wurtz-stannite Ag2CdSnS4 by r2SCAN+rVV10 → rms displacement at 298 K (Sn, a) 0.118 Å, rms displacement at 298 K (Sn, b) 0.124 Å, rms displacement at 298 K (Sn, c) 0.121 Å, rms displacement at 298 K (S, a) 0.151 Å, rms displacement at 298 K (S, b) 0.140 Å, rms displacement at 298 K (S, c) 0.141 Å
Li2CN2 (No. 139) by r²SCAN → rms displacement at 298 K (Li, c) 0.141 Å, rms displacement at 298 K (Li, perpendicular to c) 0.121 Å, rms displacement at 298 K (C, c) 0.110 Å, rms displacement at 298 K (C, perpendicular to c) 0.104 Å, rms displacement at 298 K (N, c) 0.110 Å, rms displacement at 298 K (N, perpendicular to c) 0.123 Å
double perovskite La2CoTiO6 by r2SCAN+U → rms displacement at 298 K (Ti, a) 0.063 Å, rms displacement at 298 K (Ti, b) 0.065 Å, rms displacement at 298 K (Ti, c) 0.063 Å, rms displacement at 298 K (O, a) 0.082 Å, rms displacement at 298 K (O, b) 0.086 Å, rms displacement at 298 K (O, c) 0.084 Å
Ba3B6O11(OH)2 (No. 7) by r²SCAN → rms displacement at 298 K (B, a) 0.080 Å, rms displacement at 298 K (B, b) 0.081 Å, rms displacement at 298 K (B, c) 0.085 Å, rms displacement at 298 K (O, a) 0.103 Å, rms displacement at 298 K (O, b) 0.093 Å, rms displacement at 298 K (O, c) 0.100 Å
Rb2Se2O7 (No. 15) by r²SCAN → rms displacement at 298 K (Rb, a) 0.166 Å, rms displacement at 298 K (Rb, b) 0.169 Å, rms displacement at 298 K (Rb, c) 0.150 Å, rms displacement at 298 K (Se, a) 0.132 Å, rms displacement at 298 K (Se, b) 0.139 Å, rms displacement at 298 K (Se, c) 0.137 Å
Sc3C4 (No. 128) by r²SCAN → rms displacement at 298 K (Sc, c) 0.065 Å, rms displacement at 298 K (Sc, perpendicular to c) 0.064 Å, rms displacement at 298 K (C, c) 0.080 Å, rms displacement at 298 K (C, perpendicular to c) 0.073 Å
A-type Lu2O3 by r²SCAN → rms displacement at 298 K (Lu, c) 0.068 Å, rms displacement at 298 K (Lu, perpendicular to c) 0.073 Å, rms displacement at 298 K (O, c) 0.084 Å, rms displacement at 298 K (O, perpendicular to c) 0.088 Å
CaSc2Se4 (No. 10) by r2SCAN+rVV10 → rms displacement at 298 K (Se, a) 0.088 Å, rms displacement at 298 K (Se, b) 0.087 Å, rms displacement at 298 K (Se, c) 0.091 Å
Mg(BF4)2 (C2/m) by r2SCAN+rVV10 → rms displacement at 298 K (F, a) 0.139 Å, rms displacement at 298 K (F, b) 0.141 Å, rms displacement at 298 K (F, c) 0.157 Å
alpha-Y2TiO5 by r²SCAN → rms displacement at 298 K (Y, a) 0.066 Å, rms displacement at 298 K (Y, b) 0.061 Å, rms displacement at 298 K (Y, c) 0.065 Å, rms displacement at 298 K (Ti, a) 0.058 Å, rms displacement at 298 K (Ti, b) 0.060 Å, rms displacement at 298 K (Ti, c) 0.059 Å
Rb3Fe2S4 (Pnma) by r2SCAN+rVV10 → rms displacement at 298 K (Rb, a) 0.141 Å, rms displacement at 298 K (Rb, b) 0.152 Å, rms displacement at 298 K (Rb, c) 0.139 Å, rms displacement at 298 K (Fe, a) 0.113 Å, rms displacement at 298 K (Fe, b) 0.106 Å, rms displacement at 298 K (Fe, c) 0.115 Å
Rb2MnTe2 (Ibam) by r2SCAN+rVV10 → rms displacement at 298 K (Te, a) 0.164 Å, rms displacement at 298 K (Te, b) 0.155 Å, rms displacement at 298 K (Te, c) 0.137 Å
KGd2CuSe4 (No. 63) by r2SCAN+rVV10 → rms displacement at 298 K (Cu, a) 0.122 Å, rms displacement at 298 K (Cu, b) 0.122 Å, rms displacement at 298 K (Cu, c) 0.111 Å, rms displacement at 298 K (Se, a) 0.089 Å, rms displacement at 298 K (Se, b) 0.100 Å, rms displacement at 298 K (Se, c) 0.107 Å
Bi2TeS2 (No. 160) by r2SCAN+rVV10 → rms displacement at 298 K (Bi, c) 0.125 Å, rms displacement at 298 K (Bi, perpendicular to c) 0.108 Å, rms displacement at 298 K (Te, c) 0.112 Å, rms displacement at 298 K (Te, perpendicular to c) 0.107 Å, rms displacement at 298 K (S, c) 0.115 Å, rms displacement at 298 K (S, perpendicular to c) 0.116 Å
NiCoP2O7 (No. 5) by r2SCAN+U → rms displacement at 298 K (P, a) 0.069 Å, rms displacement at 298 K (P, b) 0.076 Å, rms displacement at 298 K (P, c) 0.063 Å, rms displacement at 298 K (O, a) 0.106 Å, rms displacement at 298 K (O, b) 0.115 Å, rms displacement at 298 K (O, c) 0.097 Å
Ba3Pt2ZrO9 (No. 194) by r²SCAN → rms displacement at 298 K (Ba, c) 0.105 Å, rms displacement at 298 K (Ba, perpendicular to c) 0.085 Å, rms displacement at 298 K (Pt, c) 0.055 Å, rms displacement at 298 K (Pt, perpendicular to c) 0.058 Å, rms displacement at 298 K (Zr, c) 0.060 Å, rms displacement at 298 K (Zr, perpendicular to c) 0.062 Å
CuCoPdO4 (Imma) by r2SCAN+U → rms displacement at 298 K (Cu, a) 0.085 Å, rms displacement at 298 K (Cu, b) 0.085 Å, rms displacement at 298 K (Cu, c) 0.084 Å, rms displacement at 298 K (Co, a) 0.053 Å, rms displacement at 298 K (Co, b) 0.055 Å, rms displacement at 298 K (Co, c) 0.054 Å
NaTiF4 (No. 60) by r2SCAN+U → rms displacement at 298 K (Na, a) 0.139 Å, rms displacement at 298 K (Na, b) 0.132 Å, rms displacement at 298 K (Na, c) 0.127 Å, rms displacement at 298 K (Ti, a) 0.086 Å, rms displacement at 298 K (Ti, b) 0.081 Å, rms displacement at 298 K (Ti, c) 0.093 Å
anti-K2NiF4-type K4OBr2 by r2SCAN+rVV10 → rms displacement at 298 K (K, c) 0.185 Å, rms displacement at 298 K (K, perpendicular to c) 0.199 Å, rms displacement at 298 K (O, c) 0.143 Å, rms displacement at 298 K (O, perpendicular to c) 0.118 Å, rms displacement at 298 K (Br, c) 0.149 Å, rms displacement at 298 K (Br, perpendicular to c) 0.187 Å
C4H4CoN2O6V2 (No. 15) by r2SCAN+rVV10 → rms displacement at 298 K (Co, a) 0.089 Å, rms displacement at 298 K (Co, b) 0.090 Å, rms displacement at 298 K (Co, c) 0.087 Å, rms displacement at 298 K (V, a) 0.071 Å, rms displacement at 298 K (V, b) 0.086 Å, rms displacement at 298 K (V, c) 0.071 Å
Ba3CaIrO6 (No. 167) by r²SCAN → rms displacement at 298 K (O, c) 0.082 Å, rms displacement at 298 K (O, perpendicular to c) 0.090 Å
SrCaIn4O8 (No. 160) by r²SCAN → rms displacement at 298 K (O, c) 0.090 Å, rms displacement at 298 K (O, perpendicular to c) 0.088 Å
Sr3Y2UP6 (No. 12) by r2SCAN+rVV10 → rms displacement at 298 K (Sr, a) 0.088 Å, rms displacement at 298 K (Sr, b) 0.087 Å, rms displacement at 298 K (Sr, c) 0.085 Å, rms displacement at 298 K (Y, a) 0.076 Å, rms displacement at 298 K (Y, b) 0.076 Å, rms displacement at 298 K (Y, c) 0.080 Å
Sr3SmRhO6 (No. 167) by r²SCAN → rms displacement at 298 K (O, c) 0.075 Å, rms displacement at 298 K (O, perpendicular to c) 0.086 Å
YZnAsO (R-3m) by r²SCAN → rms displacement at 298 K (O, c) 0.076 Å, rms displacement at 298 K (O, perpendicular to c) 0.086 Å
Ag2MgSiS4 (No. 82) by r²SCAN → rms displacement at 298 K (Ag, c) 0.180 Å, rms displacement at 298 K (Ag, perpendicular to c) 0.174 Å, rms displacement at 298 K (Mg, c) 0.123 Å, rms displacement at 298 K (Mg, perpendicular to c) 0.125 Å, rms displacement at 298 K (Si, c) 0.101 Å, rms displacement at 298 K (Si, perpendicular to c) 0.099 Å
CaTeO3 (No. 4) by r²SCAN → rms displacement at 298 K (O, a) 0.147 Å, rms displacement at 298 K (O, b) 0.119 Å, rms displacement at 298 K (O, c) 0.120 Å
RbLaSe2 (No. 166) by r2SCAN+rVV10 → rms displacement at 298 K (Rb, c) 0.120 Å, rms displacement at 298 K (Rb, perpendicular to c) 0.140 Å, rms displacement at 298 K (La, c) 0.110 Å, rms displacement at 298 K (La, perpendicular to c) 0.090 Å, rms displacement at 298 K (Se, c) 0.108 Å, rms displacement at 298 K (Se, perpendicular to c) 0.104 Å
Li3AlMo2O6(AsO4)2 (P-1) by r²SCAN → rms displacement at 298 K (Mo, a) 0.069 Å, rms displacement at 298 K (Mo, b) 0.067 Å, rms displacement at 298 K (Mo, c) 0.066 Å, rms displacement at 298 K (As, a) 0.062 Å, rms displacement at 298 K (As, b) 0.062 Å, rms displacement at 298 K (As, c) 0.070 Å
CaV2(PO4)3 (No. 5) by r2SCAN+U → rms displacement at 298 K (Ca, a) 0.119 Å, rms displacement at 298 K (Ca, b) 0.117 Å, rms displacement at 298 K (Ca, c) 0.089 Å, rms displacement at 298 K (V, a) 0.071 Å, rms displacement at 298 K (V, b) 0.072 Å, rms displacement at 298 K (V, c) 0.064 Å
C3H4CuN3S (No. 14) by r2SCAN+rVV10 → rms displacement at 298 K (Cu, a) 0.133 Å, rms displacement at 298 K (Cu, b) 0.136 Å, rms displacement at 298 K (Cu, c) 0.119 Å, rms displacement at 298 K (C, a) 0.122 Å, rms displacement at 298 K (C, b) 0.131 Å, rms displacement at 298 K (C, c) 0.116 Å
SnSi2O6 (No. 15) by r²SCAN → rms displacement at 298 K (O, a) 0.079 Å, rms displacement at 298 K (O, b) 0.090 Å, rms displacement at 298 K (O, c) 0.084 Å